DFT results

the study of a defect (r2SCAN, against HSE06's band edges) run on double perovskite Cs2AgInF6 [Fm-3m], interstitial H atom (H_i) finished: E_form (mid-gap Fermi level, growth conditions favoring the defect) = 1.67 eV, H⁺ interstitial formation energy at the valence band edge = -0.65 eV
the study of a defect (r2SCAN+rVV10, against HSE06's band edges) run on PbLu2Se4 [Pnma], interstitial H atom (H_i) finished: E_form (mid-gap Fermi level, growth conditions favoring the defect) = 1.54 eV
the study of a defect (r2SCAN+rVV10, against HSE06's band edges) run on Cs2PdBr4 [P4/mmm], interstitial H finished: E_form (mid-gap Fermi level, growth conditions favoring the defect) = 1.58 eV
the study of a defect (r2SCAN+rVV10, against HSE06's band edges) run on Pb3Br7 [C2/m], interstitial H atom (H_i) finished: E_form (mid-gap Fermi level, growth conditions favoring the defect) = 1.18 eV
the study of a defect (r2SCAN+rVV10, against HSE06's band edges) run on KSrSb [Pnma], interstitial H atom (H_i) finished: E_form (mid-gap Fermi level, growth conditions favoring the defect) = 1.43 eV
the study of a defect (r2SCAN, against HSE06's band edges, with one trapped carrier's self-interaction removed) run on Ca3S2F2 [R-3m], Na-for-Ca substitution (NaCa) finished: E_form (mid-gap Fermi level, growth conditions favoring the defect) = -0.55 eV
the study of a defect (r2SCAN+rVV10, against HSE06's band edges) run on thallium tin triiodide (TlSnI3) [Pnma], In-for-Sn substitution (InSn) finished: E_form (mid-gap Fermi level, growth conditions favoring the defect) = 0.22 eV, energy of the luminescence band maximum = 0.75 eV, classical barrier for nonradiative carrier capture = 0.24 eV
the study of a defect (r2SCAN, against HSE06's band edges) run on MgSb2As2 [P41212], interstitial H finished: E_form (mid-gap Fermi level, growth conditions favoring the defect) = 0.99 eV
the study of a defect (r2SCAN, against HSE06's band edges) run on Li3AgTe2 [Cmcm], interstitial H finished: E_form (mid-gap Fermi level, growth conditions favoring the defect) = 1.95 eV, H⁺ interstitial formation energy at the valence band edge = 1.10 eV
the study of a defect (r2SCAN+rVV10, against HSE06's band edges, with one trapped carrier's self-interaction removed) run on RbYSe2 [R-3m], As on Se's site finished: E_form (mid-gap Fermi level, growth conditions favoring the defect) = 0.92 eV, energy of the luminescence band maximum = 1.17 eV, classical barrier for nonradiative carrier capture = 0.78 eV
the study of a defect (r2SCAN+rVV10, against HSE06's band edges) run on Ta2NbCl7 [I4/mmm], interstitial H finished: E_form (mid-gap Fermi level, growth conditions favoring the defect) = 0.58 eV
the study of a defect (r2SCAN+rVV10, against HSE06's band edges) run on SrCu2SiSe4 [Ama2], interstitial H finished: E_form (mid-gap Fermi level, growth conditions favoring the defect) = 0.68 eV, H⁺ interstitial formation energy at the valence band edge = 1.17 eV
the study of a defect (r2SCAN, against HSE06's band edges) run on CdBeTe2 [I-42d], interstitial H atom (H_i) finished: E_form (mid-gap Fermi level, growth conditions favoring the defect) = 1.74 eV
the study of a defect (r2SCAN, against HSE06's band edges, with one trapped carrier's self-interaction removed) run on YBi2O4I [P4/mmm], Pb-for-Bi substitution (PbBi) finished: E_form (mid-gap Fermi level, growth conditions favoring the defect) = 0.31 eV
the study of a defect (r2SCAN+rVV10, against HSE06's band edges) run on rhombohedral cesium germanium chloride, S-for-Cl substitution (SCl) finished: E_form (mid-gap Fermi level, growth conditions favoring the defect) = -0.23 eV
the study of a defect (r2SCAN, against HSE06's band edges, with one trapped carrier's self-interaction removed) run on zinc thioaluminate (ZnAl2S4) [Pmm2], P-for-S substitution (PS) finished: E_form (mid-gap Fermi level, growth conditions favoring the defect) = 0.06 eV